{"compound": "amorphous In-Ga oxide (In:Ga = 2:1)", "system": "O atom (bonded to 3 In and 1 Ga; 3.82 Å from the defect) at an O vacancy holding two H (charge +2; as one H on metal and a hydroxyl; the missing O was bonded to 1 In and 2 Ga; nearest metals Ga at 2.0 Å, Ga at 2.1 Å, In at 2.4 Å, In at 3.0 Å and Ga at 3.7 Å)", "method": "HSE06 on r2SCAN geometries", "remark": "such values missed their lab check; a learned potential made the glass", "¹⁷O QCC (C_Q) [MHz]": -3.72}
{"compound": "amorphous In-Ga-Zn oxide (In:Ga:Zn = 3:2:1)", "system": "O atom (bonded to 3 In and 1 Zn; 3.91 Å from the defect) at an O vacancy holding one H (charge +1; as H on metal; the missing O was bonded to 1 In, 1 Ga and 2 Zn; nearest metals Ga at 1.9 Å, Zn at 2.3 Å, In at 2.5 Å, Zn at 2.6 Å and Ga at 3.2 Å)", "method": "HSE06 on r2SCAN geometries", "remark": "such values missed their lab check; a learned potential made the glass; includes a lasting rearrangement of the glass", "¹⁷O QCC (C_Q) [MHz]": -3.72}
{"compound": "amorphous InGaO_x (In/Ga = 1/2)", "system": "O atom (bonded to 3 Ga; to 1 In and 2 Ga without the defect; 2.36 Å from the defect) at an O vacancy (charge +2; the missing O was bonded to 1 In and 2 Ga; nearest metals Ga at 2.1 Å, Ga at 2.4 Å, Ga at 2.8 Å, In at 3.2 Å and Ga at 3.4 Å)", "method": "LAK on r2SCAN geometries", "remark": "such values missed their lab check; a learned potential made the glass; includes a lasting rearrangement of the glass", "¹⁷O QCC (C_Q) [MHz]": 6.10}
{"compound": "amorphous InZnO_x (In/Zn = 1/3)", "system": "O atom (bonded to 1 In and 3 Zn; 3.35 Å from the defect) at an O vacancy (charge +2; the missing O was bonded to 4 Zn; nearest metals Zn at 2.2 Å, Zn at 2.4 Å, Zn at 2.5 Å, Zn at 2.8 Å and Zn at 3.5 Å)", "method": "LAK on r2SCAN geometries", "remark": "such values missed their lab check; a learned potential made the glass", "¹⁷O QCC (C_Q) [MHz]": 1.84}
{"compound": "amorphous InGaO_x (In/Ga = 1/5)", "system": "O atom (bonded to 3 Ga; 3.87 Å from the defect) at interstitial H (charge -1; as a hydroxyl; nearest metals Ga at 2.3 Å, Ga at 2.7 Å, Ga at 2.7 Å, Ga at 2.7 Å and In at 2.8 Å)", "method": "HSE06 on r2SCAN geometries", "remark": "such values missed their lab check; a learned potential made the glass; metals trap two of the electrons, and in HSE06 such forms are almost never as stable as charge +1; includes a lasting rearrangement of the glass; the sign means little, as η is near 1", "¹⁷O QCC (C_Q) [MHz]": 3.92}
{"compound": "amorphous 2:3:1 indium-gallium-zinc oxide", "system": "O atom (bonded to 1 In and 2 Ga at 1.83 to 2.58 Å), defect-free quenched configuration #8", "method": "r2SCAN with semicore states", "remark": "such values missed their lab check; a learned potential made the glass", "¹⁷O QCC (C_Q) [MHz]": 4.77}
{"compound": "amorphous In-Zn oxide (In:Zn = 2:1)", "system": "O atom (bonded to 3 In and 1 Zn; 3.51 Å from the defect) at an O vacancy with one H 2.7 Å away (charge -1; as H on metal; the missing O was bonded to 3 In and 1 Zn; the metals nearest to the vacant site are In at 1.5 Å, In at 2.1 Å, Zn at 2.2 Å, In at 2.4 Å and In at 3.7 Å)", "method": "HSE06 on r2SCAN geometries", "remark": "such values missed their lab check; a learned potential made the glass; it may ionize in a larger cell; metals trap two of the electrons, and in HSE06 such forms are almost never as stable as charge +1", "¹⁷O QCC (C_Q) [MHz]": -1.38}
{"compound": "amorphous In-Zn oxide (In:Zn = 1:2)", "system": "O atom (bonded to 3 In; 3.84 Å from the defect) at interstitial H (charge -1; as H on metal; nearest metals Zn at 1.7 Å, Zn at 2.0 Å, In at 2.0 Å, In at 2.8 Å and Zn at 3.3 Å)", "method": "DFT-r2SCAN", "remark": "such values missed their lab check; a learned potential made the glass; it may ionize in a larger cell; usually not the lowest form at this charge", "¹⁷O QCC (C_Q) [MHz]": 5.08, "ηQ": 0.28}